Co2Si3, (0001) slab, ≈9-Å-thick layer; DFT-PBEsol; average DOS within approximately ±0.2 eV of the Fermi level 0.693 states/eV per atom
Co8Al in I4/mmm, (001) surface, 7.0 Å film; hybrid DFT (HSE06) (remark: doubtful: the cells may be in different spin or electronic states, so their differences needn't come from the stated change); average DOS within approximately ±0.2 eV of the Fermi level 0.184 states/eV per atom; spin polarisation in the vicinity of the Fermi level 35.05 %; maximum local spin moment 2.109 μB
(100)-oriented WPt2Ni surface in #139, 7.6 Å thin film; MGGAC; average DOS within approximately ±0.2 eV of the Fermi level 0.623 states/eV per atom
(010)-oriented SrAu3Sn3 surface in #59, 11.2 Å thin film; DFT-PBEsol; average DOS within approximately ±0.2 eV of the Fermi level 0.370 states/eV per atom
(100)-oriented ordered Ta0.5Nb0.5Se4 surface in #89, 17.6 Å thin film; DFT (r2SCAN); average DOS within approximately ±0.2 eV of the Fermi level 0.257 states/eV per atom
Ag4Si in #114; hybrid DFT (HSE06); average DOS within approximately ±0.2 eV of the Fermi level 0.066 states/eV per atom
GdGa2 in P6/mmm, (11-20) surface, 8.4 Å film; DFT (LDA); average DOS within approximately ±0.2 eV of the Fermi level 0.943 states/eV per atom; spin polarisation in the vicinity of the Fermi level -18.79 %; maximum local spin moment 6.964 μB
Hf3Ti2In in #65; hybrid DFT (HSE06); average DOS within approximately ±0.2 eV of the Fermi level 0.822 states/eV per atom
Ge2SbTe4 in C2/m, (110) surface, 7.8 Å film; DFT (LDA); average DOS within approximately ±0.2 eV of the Fermi level 0.494 states/eV per atom
La2IrPd in P4/mmm, (110) surface, 5.0 Å film; r2SCAN+SOC (remark: doubtful); average DOS within approximately ±0.2 eV of the Fermi level 0.573 states/eV per atom
(11-20)-oriented Ru2CoNi surface in #166, 3.9 Å thin film; DFT (r2SCAN); average DOS within approximately ±0.2 eV of the Fermi level 1.097 states/eV per atom; spin polarisation in the vicinity of the Fermi level -29.13 %; maximum local spin moment 2.103 μB
(100)-oriented FeCoNi3 surface in #107, 7.4 Å thin film; DFT-PBEsol; average DOS within approximately ±0.2 eV of the Fermi level 1.331 states/eV per atom; spin polarisation in the vicinity of the Fermi level -73.10 %; maximum local spin moment 2.844 μB
(001)-oriented Zr4In2N surface in #141, 13.8 Å thin film; DFT (r2SCAN); average DOS within approximately ±0.2 eV of the Fermi level 0.669 states/eV per atom
ZrMoS2Te2 in Cm; r2SCAN+D3(BJ); average DOS within approximately ±0.2 eV of the Fermi level 0.626 states/eV per atom
(110)-oriented Ta5Pt surface in #12, 9.5 Å thin film; DFT (r2SCAN); average DOS within approximately ±0.2 eV of the Fermi level 0.745 states/eV per atom
Ti2Rh3, (001) slab, ≈8-Å-thick layer; hybrid DFT (HSE06); average DOS within approximately ±0.2 eV of the Fermi level 0.715 states/eV per atom